Simulation summary

r2SCAN+rVV10 gives C6H5K2NaO7 (P-1) a B/G of 2.16, a longitudinal speed of sound of 4.84 km/s, a transverse speed of sound of 2.59 km/s, an average speed of sound of 2.89 km/s, a Debye temperature of 390 K and an amorphous limit of the lattice thermal conductivity of 1.1 W/m·K.
r2SCAN+U gives BiMnO(AsO<sub>4</sub>) (P-1, no. 2) a B/G of 1.95, a longitudinal speed of sound of 4.07 km/s, a transverse speed of sound of 2.24 km/s, an average speed of sound of 2.50 km/s, a Debye temperature of 309 K and an amorphous limit of the lattice thermal conductivity of 0.82 W/m·K.
r²SCAN predicts that Ca14LaMg (P4/mmm) (remark: metallic, and in good metals electrons carry most of the heat) has a B/G of 1.77, a longitudinal speed of sound of 4.22 km/s, a transverse speed of sound of 2.39 km/s, an average speed of sound of 2.66 km/s, a Debye temperature of 229 K and an amorphous limit of the lattice thermal conductivity of 0.42 W/m·K.
r²SCAN predicts that Ca<sub>2</sub>Pd<sub>2</sub>As (Immm, no. 71) (remark: metallic, and in good metals electrons carry most of the heat) has a B/G of 2.54, a longitudinal speed of sound of 4.50 km/s, a transverse speed of sound of 2.29 km/s, an average speed of sound of 2.57 km/s, a Debye temperature of 277 K and an amorphous limit of the lattice thermal conductivity of 0.67 W/m·K.
r²SCAN predicts that YFeCoSi<sub>2</sub> (I-4m2, no. 119) (remark: metallic, and in good metals electrons carry most of the heat) has a B/G of 1.18, a longitudinal speed of sound of 6.66 km/s, a transverse speed of sound of 4.20 km/s, an average speed of sound of 4.63 km/s, a Debye temperature of 563 K and an amorphous limit of the lattice thermal conductivity of 1.4 W/m·K.
r²SCAN gives V<sub>12</sub>Ga<sub>3</sub>Sn (Pmmm, no. 47) (remark: metallic, and in good metals electrons carry most of the heat) a B/G of 2.22, a longitudinal speed of sound of 5.60 km/s, a transverse speed of sound of 2.97 km/s, an average speed of sound of 3.32 km/s, a Debye temperature of 409 K and an amorphous limit of the lattice thermal conductivity of 1.1 W/m·K.
r²SCAN gives Sr4Cu3Zn (Pmm2) (remark: metallic, and in good metals electrons carry most of the heat) a B/G of 2.05, a longitudinal speed of sound of 3.19 km/s, a transverse speed of sound of 1.74 km/s, an average speed of sound of 1.94 km/s, a Debye temperature of 187 K and an amorphous limit of the lattice thermal conductivity of 0.39 W/m·K.
r²SCAN gives YPd5Ge2 (Immm) (remark: metallic, and in good metals electrons carry most of the heat) a B/G of 3.15, a longitudinal speed of sound of 4.69 km/s, a transverse speed of sound of 2.21 km/s, an average speed of sound of 2.49 km/s, a Debye temperature of 288 K and an amorphous limit of the lattice thermal conductivity of 0.77 W/m·K.